Simulation summary

When the Os_Al defect in corundum (alumina) (charge +3, spin 1, about C1 symmetry, nucleus: Al with 6 O at 1.79 to 2.10 Å, 2.92 Å from the atom with the most spin) is calculated with HSE (remark: the isotropic part lacks core polarization), the aluminum-27 A-tensor principal value closest to zero is 6.68 MHz, the intermediate-magnitude principal value of the ²⁷Al hyperfine tensor is 6.92 MHz and the largest-magnitude principal component of A(²⁷Al) is 10.4 MHz.
When defect complex of an oxygen vacancy and an added hydrogen atom near the a-ZrO2/a-Al2O3 heterointerface (5.4 Å into the amorphous ZrO2 from interface 1) is calculated with TASK (remark: one site in one model; shallow levels aren't counted; the passivant doesn't stay bonded at the defect; includes a wider rearrangement of the stack; its depth differs with its charge), the most stable defect charge state with the Fermi energy at the amorphous ZrO2 valence-band edge is 3 e and the charge state of lowest formation energy at the conduction band minimum of amorphous ZrO2 is -1 e.